Simulation summary

We ran r2SCAN+rVV10 on Ba2AuAl (R3m) and found that its calculated density is 5.17 g/cm^3.

We ran r2SCAN shifted to the HSE06 gap on Ag2Nb4O19Se4 (No. 2) and found that its refractive index n (λ → ∞) is 2.06, its ε_inf is 4.22, its real refractive index (589 nm) is 2.12, its birefringence in the long-wavelength limit is 0.064, its 589 nm birefringence is 0.069 and its reciprocal dispersive power is 22.